With DFT-PBEsol, we obtain for HFeS2 (Cmcm) (remark: doubtful) a density of states within about 0.2 eV of the Fermi energy of 0.656 states/eV per atom.
With DFT-PBEsol, we obtain for shandite-type Ni$_3$S$_2$Sn$_2$ a density of states within about 0.2 eV of the Fermi energy of 0.506 states/eV per atom.
With DFT (LDA), we obtain for BiCu$_2$Sb (P$\bar{6}$m2) a density of states within about 0.2 eV of the Fermi energy of 0.419 states/eV per atom and a Fermi velocity averaged over the Fermi surface of 8.185 10⁵ m/s.
With DFT-PBEsol, we obtain for Ti9Nb (P-6m2) (at 5 GPa) a density of states within about 0.2 eV of the Fermi energy of 1.200 states/eV per atom.
With rev-vdW-DF2, we obtain for Al$_2$STe (Fmmm) (at 1 GPa) a density of states within about 0.2 eV of the Fermi energy of 0.110 states/eV per atom.
Calculations on N$_5$NbTi$_2$Zr$_2$ (Immm) with DFT-PBEsol yield a density of states within about 0.2 eV of the Fermi energy of 0.403 states/eV per atom.
Calculations on AlGa$_3$N$_3$Sb (P3m1) (on the lattice of Ga3AlN3As) with DFT (LDA) yield a density of states within about 0.2 eV of the Fermi energy of 0.373 states/eV per atom.
Calculations on HfSi$_6$TaV (P2) with DFT-PBEsol yield a density of states within about 0.2 eV of the Fermi energy of 0.268 states/eV per atom.
With revPBE, we obtain for Ca$_2$Pb$_3$Sn$_3$ (P$\bar{4}$m2) (remark: doubtful) a density of states within about 0.2 eV of the Fermi energy of 0.423 states/eV per atom.
With DFT-PBEsol, we obtain for C16 Zr2Ni (I4/mcm) a density of states within about 0.2 eV of the Fermi energy of 1.096 states/eV per atom.
With DFT-PBE, we obtain for C$_2$GePb$_5$ (R3m) a density of states within about 0.2 eV of the Fermi energy of 0.324 states/eV per atom.
With DFT-PBE, we obtain for tau-AlMn (on the lattice of MnGa) a density of states within about 0.2 eV of the Fermi energy of 0.575 states/eV per atom, a Fermi velocity averaged over the Fermi surface of 4.741 10⁵ m/s, a spin polarisation of the electronic states near the Fermi level of -36.88 % and a largest atomic spin magnetic moment of 2.447 μB. In the lab, unstrained AlMn (τ, P4/mmm) shows an ordered moment of 1.94 μB (for Mn).